Relaxed structures from a DFT study of a Si vacancy near the interface of Al2O3 on Si(001)

They can include metastable forms and reference structures, such as a clean host or a free molecule. Learned potentials proposed many of the starting structures, and made any amorphous part.

A periodic cell (Al54H4O93Si103, charge +2), relaxed in HSE06:
254
Lattice="10.8885 0 0 0 10.8885 0 0.0498 0.3116 31.9149" pbc="T T T"
O 9.722 1.718 0.025
O 1.42 4.27 0.127
O 4.004 7.139 0.152
Si 5.08 5.968 0.539
Si 6.004 10.452 0.513
Si 8.36 2.612 0.558
Si 0.208 5.323 0.553
Si 10.684 0.497 0.681
Si 3.01 8.294 0.746
Si 7.737 8.798 0.697
Si 2.548 3.24 0.752
Si 1.358 6.994 1.843
Si 6.857 1.378 1.861
Si 9.532 4.204 1.899
Si 6.774 7.015 1.872
Si 9.49 9.753 1.924
Si 1.421 1.585 1.982
Si 4.092 4.416 2.032
Si 4.297 9.718 2.015
Si 2.833 0.195 3.247
Si 5.51 2.889 3.159
Si 8.183 5.633 3.183
Si 0.024 8.356 3.204
Si 10.887 2.898 3.328
Si 8.187 0.18 3.384
Si 2.704 5.751 3.372
Si 5.518 8.319 3.401
Si 4.158 1.574 4.593
Si 1.352 4.303 4.647
Si 6.838 4.265 4.558
Si 9.538 7 4.575
Si 1.431 9.707 4.571
Si 9.562 1.564 4.7
Si 6.851 9.681 4.743
Si 4.088 7.076 4.767
Si 2.805 2.941 5.944
Si 0.061 0.115 5.972
Si 5.47 0.228 6.028
Si 8.191 2.945 5.985
Si 5.476 5.611 5.963
Si 0.014 5.668 5.986
Si 8.224 8.315 6.029
Si 2.744 8.498 6.123
Si 1.284 1.683 7.183
Si 6.87 1.562 7.346
Si 4.137 4.264 7.336
Si 9.543 4.299 7.332
Si 6.816 6.966 7.344
Si 1.412 6.997 7.355
Si 9.578 9.696 7.36
Si 4.096 9.922 7.545
Si 8.204 0.154 8.695
Si 5.434 2.843 8.672
Si 10.891 2.886 8.727
Si 2.764 5.599 8.685
Si 8.154 5.59 8.732
Si 10.896 8.299 8.69
Si 5.455 8.359 8.729
Si 4.052 1.292 9.792
Si 1.414 4.22 10.03
Si 9.538 1.496 10.084
Si 6.802 4.19 10.064
Si 4.136 6.923 10.062
Si 9.537 6.943 10.078
Si 6.887 9.645 10.061
Si 1.171 9.434 10.337
Si 5.474 0.139 11.299
Si 2.728 2.696 11.251
Si 8.145 2.841 11.435
Si 0.034 5.576 11.368
Si 5.512 5.576 11.439
Si 10.872 0.164 11.515
Si 2.805 8.247 11.466
Si 8.202 8.284 11.457
Si 4.138 4.07 12.604
Si 9.518 4.264 12.701
Si 4.188 9.682 12.687
Si 1.416 1.497 12.809
Si 6.783 1.458 12.798
Si 1.34 6.887 12.797
Si 6.882 6.924 12.858
Si 9.495 9.627 12.878
Si 10.828 2.913 14.037
Si 2.808 5.433 13.955
Si 5.421 2.83 14.143
Si 5.518 8.387 14.102
Si 2.849 10.968 14.069
Si 8.261 5.54 14.226
Si 10.872 8.246 14.186
Si 8.107 11.012 14.252
Si 4.133 6.904 15.213
Si 1.418 4.155 15.348
Si 1.438 9.646 15.367
Si 9.476 1.628 15.487
Si 6.81 4.159 15.511
Si 4.088 1.453 15.556
Si 9.581 6.905 15.686
Si 6.748 9.658 15.71
Si 0.43 0.569 16.398
Si 2.132 2.247 16.56
Si 5.677 5.87 16.627
Si 2.67 8.086 16.592
Si 0.505 5.77 16.755
Si 7.94 2.701 17.028
Si 7.962 8.079 17.019
Si 5.592 0.42 17.096
O 1.55 6.991 17.106
O 6.838 6.885 17.227
O 6.97 1.354 17.483
H 0.093 0.265 17.812
H 4.899 5.322 17.752
O 3.619 8.639 17.753
O 2.183 2.324 18.209
O 0.441 5.006 18.19
O 8.281 3.341 18.437
O 8.517 8.736 18.369
O 5.189 0.362 18.711
O 1.508 10.016 19.246
Al 1.626 0.835 19.305
Al 1.062 3.608 19.26
Al 7.037 0.867 19.417
Al 3.756 8.237 19.433
O 8.793 0.59 19.59
O 2.501 4.645 19.597
O 5.457 7.595 19.588
O 0.349 2.027 19.667
O 5.405 4.699 19.807
O 7.929 5.597 19.849
Al 1.174 6.028 19.766
Al 8.657 9.611 19.923
O 2.26 7.459 19.966
Al 7.652 3.761 20.14
Al 6.267 6.134 20.052
O 10.705 7.187 20.08
O 6.59 2.289 20.292
Al 0.874 8.769 20.339
O 6.916 10.14 20.281
Al 4.451 11.08 20.415
O 2.91 1.04 20.505
Al 9.84 1.577 20.625
Al 3.91 4.414 20.582
O 0.277 4.66 20.566
Al 9.136 6.611 20.699
O 4.299 9.382 20.667
O 10.189 9.614 20.784
Al 6.039 8.696 20.962
O 9.078 3.107 21.141
O 8.099 8.095 21.071
O 4.153 3.019 21.625
O 6.124 6.612 21.785
O 5.255 0.717 21.905
O 10.638 0.909 22.027
O 6.947 4.047 22.038
O 3.425 5.485 22.008
Al 2.829 1.899 22.059
Al 5.87 2.489 22.058
O 1.396 9.188 22.095
Al 10.463 4.427 22.15
O 9.102 5.672 22.222
O 1.553 3.114 22.378
Al 10.661 10.016 22.505
O 6.237 9.131 22.722
Al 4.673 6.458 22.754
O 7.38 1.662 22.894
Al 8.223 8.435 22.879
Al 6.686 10.921 22.907
Al 8.344 3.111 22.956
Al 2.195 4.638 22.988
O 0.74 5.599 23.047
Al 7.244 5.564 23.096
O 10.015 8.293 23.167
O 8.368 10.206 23.243
O 2.185 0.874 23.316
O 4.003 7.958 23.252
O 10.089 3.147 23.422
Al 2.446 8.758 23.4
Al 0.442 1.78 23.505
Al 0.039 6.988 23.942
O 5.311 2.727 23.962
O 5.511 5.558 23.979
O 7.676 7.141 23.95
O 10.764 10.814 24.232
O 7.986 4.343 24.297
Al 4.999 9.17 24.271
O 3.006 4.15 24.456
O 5.751 10.819 24.487
O 1.487 7.835 24.57
Al 4.779 4.198 24.708
O 3.22 9.747 24.709
Al 9.152 10.469 24.829
Al 2.174 0.429 25.071
Al 5.107 1.417 25.083
O 1.068 2.041 25.286
O 10.294 6.147 25.354
Al 8.897 5.068 25.581
Al 7.421 7.679 25.639
O 5.733 8.292 25.643
O 3.474 1.559 25.664
O 8.586 9.033 25.693
Al 2.359 3.121 25.842
O 8.563 0.581 26.189
Al 2.028 8.436 26.191
O 7.755 6.104 26.439
O 1.475 10.222 26.437
O 4.544 4.347 26.485
O 5.897 2.003 26.567
O 1.879 4.869 26.648
O 9.889 4.235 26.812
O 3.499 7.437 26.752
Al 0.296 5.754 26.924
Al 3.451 5.707 27.058
Al 7.377 1.361 27.186
O 0.827 7.523 27.186
Al 8.258 9.758 27.348
Al 5.225 8.12 27.421
O 2.807 2.86 27.703
Al 4.774 2.872 27.687
O 7.274 8.295 27.667
Al 0.44 10.876 27.726
O 9.97 9.739 27.946
Al 9.687 2.994 27.99
O 7.984 2.645 28.177
Al 7.645 6.598 28.162
O 7.087 10.886 28.235
O 10.656 1.546 28.312
O 5.69 6.548 28.267
O 4.721 9.42 28.405
O 9.457 6.91 28.546
Al 10.668 8.149 28.479
Al 1.935 4.215 28.733
O 0.519 5.24 28.694
O 4.476 1.358 28.803
O 3.359 5.278 28.83
Al 2.749 1.554 28.944
O 1.81 10.971 28.949
O 5.639 3.786 28.973
Al 5.491 10.752 29.13
O 7.989 5.234 29.293
Al 5.032 5.408 29.417
Al 7.325 3.643 29.529
Al 9.834 5.427 29.62
O 9.913 3.512 29.69
O 1.695 2.742 29.85
O 0.565 8.616 29.895
Al 10.917 2.105 30.123
Al 1.393 9.978 30.38
O 5.728 10.915 30.865
O 0.392 0.49 31.043
O 5.496 5.599 31.055
O 7.532 3.199 31.175
O 10.28 6.022 31.192
H 8.225 8.717 31.244
H 3.42 2.938 31.594
O 2.562 9.664 31.567

A periodic cell (Al54H4O93Si103, charge +1, net moment 1 μB), relaxed in HSE06:
254
Lattice="10.8885 0 0 0 10.8885 0 0.0498 0.3116 31.9149" pbc="T T T"
O 9.737 1.725 0.015
O 1.426 4.28 0.126
O 4.011 7.145 0.152
Si 5.085 5.974 0.549
Si 6.006 10.46 0.522
Si 8.369 2.617 0.564
Si 0.214 5.333 0.561
Si 10.694 0.501 0.694
Si 7.741 8.808 0.71
Si 2.556 3.257 0.766
Si 3.016 8.297 0.756
Si 6.862 1.385 1.866
Si 9.539 4.211 1.904
Si 1.365 7.003 1.857
Si 6.778 7.023 1.883
Si 9.497 9.761 1.939
Si 1.432 1.594 1.989
Si 4.301 9.724 2.023
Si 4.096 4.433 2.052
Si 5.515 2.899 3.17
Si 8.19 5.641 3.191
Si 0.036 8.366 3.222
Si 2.841 0.204 3.26
Si 0.009 2.907 3.335
Si 8.189 0.188 3.394
Si 2.712 5.773 3.4
Si 5.521 8.327 3.413
Si 4.169 1.58 4.608
Si 6.842 4.277 4.567
Si 9.544 7.007 4.587
Si 1.444 9.718 4.595
Si 9.568 1.574 4.704
Si 1.359 4.312 4.661
Si 4.088 7.111 4.803
Si 6.853 9.692 4.755
Si 0.05 0.117 5.979
Si 5.479 0.234 6.049
Si 2.809 2.943 5.959
Si 8.204 2.958 5.988
Si 5.476 5.622 5.973
Si 0.028 5.683 6.001
Si 8.225 8.321 6.037
Si 2.763 8.547 6.181
Si 1.26 1.696 7.18
Si 6.891 1.573 7.347
Si 4.144 4.269 7.348
Si 9.546 4.315 7.34
Si 1.41 7.025 7.375
Si 6.813 6.979 7.356
Si 9.59 9.68 7.375
Si 4.098 10.023 7.639
Si 8.22 0.157 8.698
Si 5.45 2.843 8.677
Si 10.884 2.892 8.737
Si 2.771 5.614 8.689
Si 8.153 5.598 8.745
Si 0.022 8.315 8.735
Si 5.454 8.374 8.741
Si 4.073 1.223 9.706
Si 1.427 4.216 10.026
Si 9.55 1.489 10.104
Si 6.805 4.193 10.067
Si 4.128 6.944 10.079
Si 9.551 6.945 10.067
Si 6.906 9.641 10.068
Si 1.32 9.612 10.154
Si 2.742 2.651 11.204
Si 5.479 0.13 11.291
Si 8.147 2.838 11.436
Si 0.043 5.574 11.367
Si 5.506 5.575 11.437
Si 2.746 8.269 11.433
Si 10.886 0.112 11.491
Si 8.217 8.273 11.462
Si 4.129 4.047 12.579
Si 9.525 4.26 12.696
Si 4.177 9.659 12.656
Si 6.781 1.449 12.792
Si 1.408 1.478 12.774
Si 1.363 6.89 12.78
Si 6.884 6.92 12.852
Si 9.503 9.638 12.87
Si 2.803 5.414 13.935
Si 10.837 2.901 14.023
Si 2.852 10.96 14.043
Si 5.42 2.825 14.13
Si 5.51 8.381 14.089
Si 8.264 5.535 14.22
Si 10.873 8.236 14.17
Si 8.104 10.997 14.247
Si 4.135 6.884 15.197
Si 1.422 4.144 15.34
Si 1.445 9.633 15.349
Si 4.087 1.443 15.541
Si 9.482 1.614 15.477
Si 6.811 4.152 15.501
Si 9.584 6.904 15.679
Si 6.742 9.648 15.705
Si 0.442 0.557 16.385
Si 2.135 2.239 16.549
Si 5.68 5.862 16.617
Si 2.675 8.07 16.575
Si 0.507 5.762 16.744
Si 7.944 2.692 17.015
Si 7.959 8.07 17.013
Si 5.59 0.409 17.081
O 1.555 6.979 17.111
O 6.834 6.877 17.24
O 6.97 1.345 17.482
H 4.897 5.317 17.742
O 3.612 8.628 17.748
H 0.114 0.266 17.807
O 2.178 2.321 18.205
O 0.441 5.004 18.19
O 8.274 3.329 18.434
O 8.507 8.727 18.373
O 5.189 0.36 18.708
Al 1.066 3.601 19.244
Al 1.621 0.831 19.286
O 1.51 10.01 19.259
Al 7.031 0.867 19.398
Al 3.743 8.238 19.427
O 8.788 0.586 19.589
O 2.504 4.641 19.592
O 5.443 7.59 19.599
O 0.348 2.025 19.669
Al 1.169 6.021 19.747
O 5.411 4.689 19.813
O 7.926 5.592 19.848
Al 8.651 9.609 19.917
Al 6.265 6.132 20.046
O 2.253 7.453 19.972
Al 7.644 3.754 20.125
O 10.7 7.18 20.08
O 6.586 2.28 20.294
Al 0.868 8.761 20.338
O 6.911 10.142 20.286
Al 4.448 11.081 20.401
O 2.906 1.04 20.496
Al 9.837 1.575 20.619
Al 3.909 4.409 20.577
O 0.284 4.652 20.566
Al 9.129 6.611 20.692
O 4.29 9.384 20.662
O 10.181 9.606 20.786
Al 6.028 8.701 20.955
O 9.072 3.106 21.137
O 8.09 8.09 21.071
O 4.148 3.016 21.627
O 6.124 6.596 21.787
O 5.241 0.714 21.904
O 10.628 0.906 22.027
O 6.942 4.039 22.044
O 3.421 5.478 22.007
Al 2.83 1.886 22.055
Al 5.866 2.484 22.052
Al 10.452 4.425 22.14
O 1.388 9.182 22.098
O 9.097 5.673 22.219
O 1.552 3.097 22.384
Al 10.656 10.013 22.503
O 6.225 9.125 22.72
Al 4.669 6.452 22.751
O 7.373 1.655 22.895
Al 8.217 8.429 22.875
Al 6.675 10.916 22.902
Al 8.337 3.106 22.951
Al 2.189 4.628 22.981
O 0.734 5.589 23.048
Al 7.237 5.56 23.091
O 10.007 8.289 23.169
O 8.355 10.2 23.247
O 2.186 0.862 23.316
O 3.997 7.952 23.252
O 10.083 3.146 23.416
Al 2.439 8.752 23.4
Al 0.442 1.783 23.494
Al 10.921 6.98 23.937
O 5.306 2.722 23.966
O 5.504 5.556 23.983
O 7.67 7.137 23.951
O 10.757 10.808 24.231
O 7.982 4.341 24.297
Al 4.993 9.163 24.271
O 3.002 4.143 24.451
O 5.737 10.815 24.485
O 1.48 7.827 24.568
Al 4.772 4.194 24.707
O 3.208 9.733 24.721
Al 9.146 10.465 24.828
Al 2.163 0.428 25.073
Al 5.099 1.413 25.087
O 1.064 2.041 25.28
O 10.287 6.144 25.353
Al 8.893 5.063 25.582
Al 7.417 7.676 25.638
O 5.729 8.289 25.645
O 3.465 1.556 25.671
O 8.581 9.03 25.695
Al 2.352 3.124 25.843
O 8.553 0.578 26.188
Al 2.027 8.439 26.185
O 7.752 6.102 26.441
O 1.464 10.223 26.441
O 4.535 4.343 26.485
O 5.891 2.001 26.571
O 1.875 4.874 26.632
O 9.887 4.23 26.812
O 3.495 7.436 26.755
Al 0.296 5.752 26.92
Al 3.442 5.704 27.06
Al 7.373 1.362 27.189
O 0.824 7.523 27.18
Al 8.252 9.759 27.348
Al 5.221 8.119 27.424
O 2.794 2.865 27.71
Al 4.767 2.872 27.691
O 7.269 8.294 27.669
Al 0.436 10.874 27.739
O 9.963 9.738 27.945
Al 9.688 2.994 27.997
O 7.982 2.648 28.179
Al 7.642 6.597 28.164
O 7.083 10.887 28.238
O 10.649 1.543 28.325
O 5.686 6.548 28.271
O 4.721 9.423 28.403
O 9.456 6.909 28.545
Al 10.666 8.149 28.474
O 0.521 5.241 28.69
O 4.469 1.36 28.805
Al 1.931 4.212 28.758
O 3.354 5.277 28.833
Al 2.741 1.556 28.953
O 5.636 3.788 28.974
O 1.811 10.97 28.952
Al 5.488 10.754 29.139
O 7.988 5.236 29.296
Al 5.027 5.41 29.425
Al 7.323 3.646 29.534
Al 9.835 5.431 29.626
O 9.915 3.52 29.691
O 1.687 2.74 29.863
O 0.57 8.621 29.881
Al 10.904 2.107 30.15
Al 1.395 9.978 30.388
O 5.729 10.919 30.869
O 0.396 0.486 31.05
O 5.494 5.6 31.061
O 7.543 3.199 31.174
O 10.293 6.03 31.19
H 8.226 8.728 31.254
H 3.43 2.964 31.602
O 2.569 9.659 31.564

A periodic cell (Al54H4O93Si103), relaxed in HSE06:
254
Lattice="10.8885 0 0 0 10.8885 0 0.0498 0.3116 31.9149" pbc="T T T"
O 9.734 1.696 0.018
O 1.418 4.244 0.138
O 3.998 7.106 0.172
Si 5.989 10.433 0.542
Si 8.359 2.587 0.587
Si 0.209 5.299 0.588
Si 5.075 5.939 0.577
Si 10.694 0.473 0.718
Si 7.73 8.785 0.726
Si 2.548 3.227 0.797
Si 2.999 8.243 0.802
Si 6.842 1.355 1.888
Si 9.54 4.173 1.931
Si 1.365 6.934 1.925
Si 6.772 6.993 1.896
Si 1.428 1.563 2.021
Si 4.282 9.693 2.043
Si 9.499 9.727 1.951
Si 4.086 4.4 2.088
Si 5.487 2.86 3.216
Si 8.182 5.607 3.202
Si 2.832 0.17 3.3
Si 0.037 8.335 3.253
Si 8.193 0.163 3.403
Si 0.009 2.873 3.374
Si 5.503 8.29 3.425
Si 2.698 5.684 3.487
Si 6.832 4.25 4.583
Si 9.549 6.959 4.597
Si 1.427 9.698 4.643
Si 4.136 1.546 4.68
Si 9.569 1.53 4.728
Si 6.853 9.654 4.744
Si 1.383 4.179 4.786
Si 4.077 7.083 4.835
Si 0.031 0.108 6.023
Si 5.517 0.21 6.05
Si 8.219 2.95 5.989
Si 0.042 5.647 6.017
Si 5.447 5.571 5.992
Si 8.198 8.265 6.021
Si 2.72 2.719 6.171
Si 2.787 8.558 6.221
Si 6.909 1.574 7.347
Si 9.543 9.64 7.338
Si 4.109 4.201 7.358
Si 9.57 4.279 7.36
Si 6.805 6.936 7.355
Si 1.41 7.026 7.379
Si 1.337 1.236 7.618
Si 4.17 10.053 7.684
Si 8.234 0.157 8.696
Si 10.886 2.842 8.725
Si 5.495 2.866 8.689
Si 2.771 5.605 8.684
Si 8.187 5.603 8.731
Si 0.016 8.349 8.714
Si 5.495 8.369 8.729
Si 4.173 1.198 9.679
Si 1.323 9.946 9.81
Si 1.428 4.19 10.005
Si 4.107 6.995 10.046
Si 9.509 1.543 10.119
Si 6.813 4.25 10.066
Si 9.578 6.962 10.053
Si 6.934 9.641 10.07
Si 2.785 2.642 11.159
Si 2.712 8.476 11.23
Si 5.548 0.167 11.299
Si 0.074 5.592 11.34
Si 10.881 0.151 11.43
Si 8.135 2.9 11.447
Si 5.489 5.63 11.419
Si 8.245 8.282 11.455
Si 4.133 4.075 12.548
Si 4.177 9.707 12.598
Si 1.417 1.502 12.73
Si 9.545 4.305 12.685
Si 1.39 7.017 12.656
Si 6.809 1.494 12.803
Si 6.886 6.951 12.837
Si 9.528 9.674 12.836
Si 2.808 5.502 13.852
Si 10.856 2.933 13.996
Si 5.5 8.419 14.049
Si 2.867 10.999 14.01
Si 5.428 2.87 14.118
Si 10.898 8.277 14.132
Si 8.137 0.146 14.23
Si 8.274 5.572 14.206
Si 4.146 6.916 15.171
Si 1.44 4.209 15.285
Si 1.472 9.666 15.323
Si 4.102 1.48 15.519
Si 9.508 1.647 15.466
Si 6.828 4.184 15.493
Si 9.603 6.946 15.65
Si 6.75 9.682 15.666
Si 0.482 0.603 16.353
Si 2.156 2.299 16.512
Si 5.694 5.897 16.596
Si 2.689 8.097 16.556
Si 0.52 5.798 16.718
Si 7.963 2.718 17.002
Si 7.969 8.108 16.984
Si 5.603 0.437 17.053
O 1.568 7.011 17.104
O 6.843 6.918 17.224
O 6.985 1.369 17.471
H 4.912 5.366 17.73
O 3.619 8.647 17.743
H 0.18 0.324 17.788
O 2.166 2.364 18.178
O 0.453 5.034 18.169
O 8.288 3.339 18.433
O 8.508 8.758 18.356
O 5.204 0.383 18.689
Al 1.62 0.853 19.249
Al 1.065 3.62 19.22
O 1.505 10.03 19.265
Al 7.038 0.885 19.374
Al 3.737 8.252 19.417
O 8.794 0.6 19.582
O 2.498 4.657 19.597
O 5.436 7.595 19.612
O 0.356 2.043 19.669
Al 1.161 6.038 19.728
O 5.403 4.697 19.812
O 7.922 5.598 19.846
Al 8.652 9.624 19.903
O 2.248 7.469 19.969
Al 7.652 3.76 20.114
Al 6.261 6.136 20.05
O 10.694 7.197 20.073
O 6.59 2.29 20.286
Al 0.865 8.775 20.334
O 6.915 10.161 20.277
Al 4.453 0.217 20.375
O 2.909 1.064 20.466
O 0.269 4.669 20.545
Al 9.844 1.584 20.612
Al 3.903 4.419 20.576
O 4.289 9.41 20.642
Al 9.126 6.62 20.686
O 10.174 9.615 20.788
Al 6.024 8.729 20.938
O 9.076 3.114 21.136
O 8.082 8.098 21.064
O 4.146 3.025 21.627
O 6.128 6.581 21.796
O 5.238 0.724 21.892
O 10.62 0.912 22.029
Al 2.825 1.89 22.037
Al 5.866 2.489 22.044
O 6.943 4.04 22.044
O 3.419 5.484 22.01
Al 10.447 4.429 22.123
O 1.382 9.187 22.099
O 9.094 5.681 22.215
O 1.545 3.103 22.37
Al 10.65 10.017 22.503
O 6.216 9.13 22.708
Al 4.67 6.453 22.753
O 7.372 1.658 22.89
Al 8.336 3.108 22.948
Al 8.209 8.43 22.87
Al 6.669 10.922 22.895
Al 2.185 4.63 22.978
O 0.729 5.591 23.04
Al 7.233 5.561 23.09
O 3.992 7.955 23.249
O 10 8.288 23.168
O 2.182 0.872 23.308
O 8.347 10.199 23.251
O 10.082 3.155 23.411
Al 2.43 8.749 23.4
Al 0.443 1.797 23.486
Al 10.911 6.975 23.936
O 5.306 2.721 23.971
O 5.497 5.556 23.992
O 7.661 7.141 23.95
O 10.756 10.803 24.233
O 7.978 4.341 24.295
Al 4.984 9.165 24.268
O 2.995 4.136 24.445
O 5.726 10.817 24.478
O 1.472 7.823 24.568
Al 4.763 4.192 24.708
O 3.197 9.735 24.716
Al 9.142 10.461 24.831
Al 2.148 0.429 25.07
Al 5.091 1.413 25.089
O 1.058 2.045 25.273
O 10.281 6.131 25.352
Al 8.888 5.052 25.587
Al 7.41 7.671 25.641
O 5.72 8.288 25.643
O 3.455 1.553 25.672
O 8.573 9.025 25.696
Al 2.346 3.124 25.847
O 8.539 0.573 26.188
Al 2.016 8.432 26.189
O 7.745 6.093 26.442
O 1.458 10.219 26.449
O 4.52 4.332 26.488
O 5.882 1.993 26.578
O 1.869 4.87 26.619
O 9.88 4.214 26.816
O 3.486 7.427 26.759
Al 0.291 5.735 26.922
Al 3.429 5.694 27.068
Al 7.365 1.356 27.199
O 0.812 7.51 27.175
Al 8.241 9.752 27.35
Al 5.214 8.11 27.427
O 2.781 2.858 27.722
Al 4.757 2.862 27.701
O 7.262 8.281 27.665
Al 0.437 10.855 27.766
O 9.951 9.727 27.939
Al 9.688 2.981 28.013
O 7.979 2.639 28.19
Al 7.636 6.583 28.169
O 7.075 10.877 28.243
O 10.644 1.526 28.343
O 5.677 6.538 28.279
O 4.718 9.417 28.402
O 9.449 6.893 28.547
Al 10.652 8.137 28.467
O 0.517 5.227 28.69
O 4.461 1.351 28.812
Al 1.924 4.196 28.792
O 3.346 5.265 28.84
Al 2.731 1.546 28.969
O 5.632 3.78 28.977
O 1.816 10.952 28.971
Al 5.48 10.743 29.155
O 7.982 5.226 29.304
Al 5.02 5.4 29.441
Al 7.317 3.635 29.552
Al 9.834 5.42 29.643
O 9.914 3.512 29.7
O 1.675 2.723 29.878
O 0.563 8.62 29.861
Al 10.888 2.094 30.189
Al 1.39 9.957 30.413
O 5.713 10.897 30.881
O 0.402 0.468 31.066
O 5.481 5.573 31.076
O 7.548 3.18 31.184
O 10.307 6.012 31.203
H 8.205 8.708 31.264
H 3.421 2.939 31.626
O 2.529 9.59 31.602
